DFT results

Hf2ZrSnO8 (P1), +0.8% uniaxial strain along [001] / vdW-DF-C09 / calculated lowest direct bandgap: 3.250 eV
NaMgBO<sub>3</sub> (C2/c), -0.5% [100] uniaxial strain / PBEsol / conduction-band effective mass: 0.46 m₀
CsLiTe<sub>2</sub> (P6<sub>3</sub>/mmc) / r²SCAN / calculated energy gap: 0.28 eV
In<sub>2</sub>AlAs<sub>3</sub> (I-4m2), -3% uniaxial deformation along [110], cell otherwise fixed / PBEsol (remark: without LO-TO splitting) / highest phonon wavenumber at q = 0 (without LO–TO splitting): 354 cm⁻¹